La3Pd4 (No. 148) by HISS -> average DOS within approximately ±0.4 eV of the Fermi level 0.495 states/eV per atom
Mo3B2 (No. 127), As atom occupying a Mo lattice site (6-fold site), 1 in every 18 substituted by HSE06 -> average DOS within approximately ±0.4 eV of the Fermi level 0.387 states/eV per atom
Mg2Pt3Si (No. 166), neutral Pt-on-Mg antisite, simulation box of 24 atoms by rSCAN -> average DOS within approximately ±0.4 eV of the Fermi level 0.265 states/eV per atom
In5Bi2Te (Fmm2), neutral Bi-on-Te antisite, 32-atom cell by PBEsol -> average DOS within approximately ±0.4 eV of the Fermi level 0.428 states/eV per atom
Sc2AsTe (P63/mmc), neutral Sc vacancy, 32-atom cell by r2SCAN (remark: doubtful: the average over energy may be far from the value at the Fermi level itself, and can even change the other way) -> average DOS within approximately ±0.4 eV of the Fermi level 0.403 states/eV per atom
Ba3ScZr2O9 (No. 164) by r2SCAN -> average DOS within approximately ±0.4 eV of the Fermi level 0.603 states/eV per atom
MgRuNi2C (No. 123) by r2SCAN+rVV10 (remark: doubtful: the average over energy may be far from the value at the Fermi level itself, and can even change the other way) -> average DOS within approximately ±0.4 eV of the Fermi level 0.431 states/eV per atom
Zr2NbPt9 (P4/mmm), Cu substituting for Pt (site 2 of 4), 1 in 18 by PBEsol (remark: doubtful: the average over energy may be far from the value at the Fermi level itself, and can even change the other way) -> average DOS within approximately ±0.4 eV of the Fermi level 0.799 states/eV per atom
CsCl-type CoSi by MS-B86bl -> average DOS within approximately ±0.4 eV of the Fermi level 0.523 states/eV per atom, DOS spin polarization near EF -62.81 %, maximum atom-resolved spin moment 0.917 Bohr magnetons
ScRh2CoC (P4/mmm), Ni substituting for Co, 1 in 6 by r2SCAN -> average DOS within approximately ±0.4 eV of the Fermi level 0.374 states/eV per atom
Zr6CoSe2 (P31m), neutral Zr vacancy (14-fold site), 27-atom cell by HSE06 -> average DOS within approximately ±0.4 eV of the Fermi level 0.537 states/eV per atom
IrNiCuAlGa2 (No. 107) by r2SCAN -> average DOS within approximately ±0.4 eV of the Fermi level 0.275 states/eV per atom, enthalpy of mixing ΔH_mix from the P4mm end members IrNiCuAl3 and IrNiCuGa3 8.925 meV atom⁻¹
L12 ZrAl3 by MS0 -> average DOS within approximately ±0.4 eV of the Fermi level 0.410 states/eV per atom
Mo2CoNiSi2 (R3m) by HISS (remark: doubtful: the k-mesh, or the interpolation on it, may be too coarse) -> average DOS within approximately ±0.4 eV of the Fermi level 0.614 states/eV per atom
La3Ga (No. 194), Si atom occupying a Ga lattice site, 1 in every 6 substituted by r2SCAN -> average DOS within approximately ±0.4 eV of the Fermi level 0.972 states/eV per atom
Ir14PtAl3 (No. 6), two widely spaced dopants by LDA -> average DOS within approximately ±0.4 eV of the Fermi level 0.880 states/eV per atom
MgV4AlC2 (P-6m2), neutral Al-on-V antisite (site 1 of 2), 32-atom cell by v2-sregTM -> average DOS within approximately ±0.4 eV of the Fermi level 0.608 states/eV per atom
ScNi4Ga (No. 65), neutral Ga-on-Sc antisite, simulation box of 36 atoms by PBEsol -> average DOS within approximately ±0.4 eV of the Fermi level 0.712 states/eV per atom
Ti4Co7Ge6 (No. 229), Au atom occupying a Co lattice site (4-fold site), 1 in every 14 substituted by optB88-vdW -> average DOS within approximately ±0.4 eV of the Fermi level 0.876 states/eV per atom
W2IrCo (P4/mmm), neutral Ir-on-W antisite, 32-atom cell by PBEsol -> average DOS within approximately ±0.4 eV of the Fermi level 0.599 states/eV per atom
Co2Pt6Ni4Al11Cd (Cm) by HSE06 (remark: not the ground state) -> average DOS within approximately ±0.4 eV of the Fermi level 0.224 states/eV per atom, DOS spin polarization near EF 3.86 %, maximum atom-resolved spin moment 1.758 Bohr magnetons
Ti5Ga2N3 (R-3m) by HSE06 -> average DOS within approximately ±0.4 eV of the Fermi level 0.360 states/eV per atom
Nb2WAlC2 (No. 186), neutral missing C atom (next to 6 Nb), simulation box of 48 atoms by PBEsol -> average DOS within approximately ±0.4 eV of the Fermi level 0.405 states/eV per atom
Ti6Cr2C3N5 (No. 1) by HSE06 -> average DOS within approximately ±0.4 eV of the Fermi level 0.183 states/eV per atom, DOS spin polarization near EF -37.68 %, maximum atom-resolved spin moment 2.403 Bohr magnetons
HfPdAgIn (No. 216), Cd atom occupying an In lattice site, 1 in every 8 substituted by r2SCAN -> average DOS within approximately ±0.4 eV of the Fermi level 0.405 states/eV per atom
Sc2ZnGa (P4/mmm), Al substituting for Ga, 1 in 8 by PBEsol -> average DOS within approximately ±0.4 eV of the Fermi level 0.649 states/eV per atom
Sc4RhCo2Zn (No. 166), Pt atom occupying a Rh lattice site, 1 in every 4 substituted by r2SCAN -> average DOS within approximately ±0.4 eV of the Fermi level 0.577 states/eV per atom, DOS spin polarization near EF -0.61 %, net spin magnetization integrated over the cell 3.977 Bohr magnetons, maximum atom-resolved spin moment 1.401 Bohr magnetons
MoPd12Au3 (No. 123) by WC -> average DOS within approximately ±0.4 eV of the Fermi level 1.077 states/eV per atom
Ga3AlN2As2 (No. 6) by r2SCAN+D3(BJ)-ATM -> average DOS within approximately ±0.4 eV of the Fermi level 0.102 states/eV per atom
Hf3Zr3NbN7 (No. 8) by PBEsol -> average DOS within approximately ±0.4 eV of the Fermi level 0.321 states/eV per atom
Zr2NiSi3 (No. 69), Ta atom occupying a Zr lattice site (next to 2 Ni and 10 Si), 1 in every 8 substituted by r2SCAN -> average DOS within approximately ±0.4 eV of the Fermi level 0.274 states/eV per atom
Nb9Mo7 (No. 221), Hf atom occupying a Mo lattice site (site 2 of 3), 1 in every 14 substituted by HSE12 -> average DOS within approximately ±0.4 eV of the Fermi level 0.677 states/eV per atom